{"compound": "LiCoOSe", "space_group": "R3m", "system": "at 1.5 GPa", "method": "PBEsol", "lowest q = 0 optical phonon frequency ν_opt (minus sign if imaginary) [cm⁻¹]": 187.3}
{"compound": "Ag3PTe4", "space_group": "No. 121", "method": "PET-OMat-S (machine-learned potential)", "lowest q = 0 optical phonon frequency ν_opt (minus sign if imaginary) [cm⁻¹]": 26.70}
{"compound": "MoSi2-type Hf2Cu", "system": "-0.8% biaxial strain in the (001) plane", "method": "r2SCAN", "lowest q = 0 optical phonon frequency ν_opt (minus sign if imaginary) [cm⁻¹]": 126.0}
{"compound": "zhangpeishanite (BaFCl)", "system": "on the lattice of BaFBr", "method": "optB88-vdW", "lowest q = 0 optical phonon frequency ν_opt (minus sign if imaginary) [cm⁻¹]": 75.93}
{"compound": "Ni3Pd", "space_group": "No. 187", "method": "EAM (force field)", "lowest q = 0 optical phonon frequency ν_opt (minus sign if imaginary) [cm⁻¹]": 66.97}
{"compound": "Ba2TiSnO6", "space_group": "No. 225", "system": "-1.2% biaxial strain in the (001) plane", "method": "rigid-ion Morse (force field)", "lowest q = 0 optical phonon frequency ν_opt (minus sign if imaginary) [cm⁻¹]": 125.7}
{"compound": "ordered Ge0.25Si0.75", "space_group": "No. 156", "system": "+1.6% uniaxial strain along [0001], other dimensions held", "method": "Tersoff (force field)", "lowest q = 0 optical phonon frequency ν_opt (minus sign if imaginary) [cm⁻¹]": 147.0}
{"compound": "Rb2CsScF6", "space_group": "No. 87", "method": "SevenNet-l3i5 (machine-learned potential)", "lowest q = 0 optical phonon frequency ν_opt (minus sign if imaginary) [cm⁻¹]": -50.15}